1. (2×1)-reconstructed Si(100) surface with each dimer atom capped by one F, surface F atom (bonded to Si, and to Zr of the adsorbate; 0.3 Å above the adsorbate-free surface's top heavy atom) beside intact adsorbed ZrCp(NMe2)3, at a coverage of 0.85/nm²: r2SCAN on r2SCAN+rVV10 geometries (remark: at best metastable, as a reacted form is lower) Bader charge on F in the ground state -0.86 e, Q_Bader of F (final state, incl. core-hole charge) -0.09 e
2. bare hexagonal La2O3(0001), F atom (in F4S; bonded to S; F-S 1.63 Å) of reacted SF6 (split into F4S (on La) and 2 × F (on La)), coverage 0.83 per nm²: r2SCAN on r2SCAN+rVV10 geometries (remark: other products may be lower; a little less sure, as it converged slowly) Q_Bader of F (final state, incl. core-hole charge) 0.05 e, core-hole-induced increase in the adsorbate's Bader electron count (overestimates CT) 0.13
3. surface-fluorinated monoclinic HfO₂(001) bearing 7.6 bridging fluorine atoms per square nanometer, F atom (in F3Si; bonded to Si; one of 2 alike) of reacted SiF4 (split into F3Si (on Hf and O) and F (on Hf)), at a coverage of 0.95/nm²: r2SCAN on r2SCAN+rVV10 geometries (remark: one of several forms of this termination; the surface is metastable, as it has a lower form; other products may be lower) Bader charge on F in the ground state -0.81 e, Q_Bader of F (final state, incl. core-hole charge) 0.02 e, core-hole-induced increase in the adsorbate's Bader electron count (overestimates CT) 0.13
4. bare (101̄0) face of GaN, F atom (in F3S; bonded to S; F-S 1.56 Å; one of 2 alike) of reacted SF6 (split into F3S (on N), F (on N) and 2 × F (on Ga)), at a coverage of 1.01/nm²: r2SCAN on r2SCAN+rVV10 geometries (remark: other products may be lower; less sure, as electrons probably drifted into a level that the hole pulls down) Q_Bader of F (final state, incl. core-hole charge) 0.02 e, core-hole-induced increase in the adsorbate's Bader electron count (overestimates CT) 0.34
5. bare (101̄0) face of AlN, F atom (bonded to C; one of 2 alike) of intact adsorbed CF2, at a coverage of 1.08/nm²: r2SCAN on r2SCAN+rVV10 geometries (remark: at best metastable, as a reacted form is lower) Bader charge on F in the ground state -0.69 e, Q_Bader of F (final state, incl. core-hole charge) 0.04 e, core-hole-induced increase in the adsorbate's Bader electron count (overestimates CT) 0.33
6. pristine W(110), F atom (bonded to B, and to W of the surface; one of 3 alike) of intact adsorbed BF3, at a coverage of 0.88/nm²: r2SCAN on r2SCAN+rVV10 geometries Bader charge on F in the ground state -0.84 e, Q_Bader of F (final state, incl. core-hole charge) -0.09 e, core-hole-induced increase in the adsorbate's Bader electron count (overestimates CT) 0.48, spread of initial-state F 1s binding-energy shifts over like sites (maximum minus minimum) 0.25 eV
7. TiN(111) with NH adsorbed at 100% of the lattice positions that the next N atoms would occupy, F atom (in F2HN, which has no bond to the surface; bonded to N; one of 2 alike) of reacted NF3 (split into F2HN (with H from the slab, with no bond to the surface) and F (on Ti)), at a coverage of 1.08/nm²: r2SCAN on r2SCAN+rVV10 geometries (remark: an idealized termination; other products may be lower; a charge-transfer final state, so the main line may lie higher) Q_Bader of F (final state, incl. core-hole charge) 0.10 e, core-hole-induced increase in the adsorbate's Bader electron count (overestimates CT) 0.72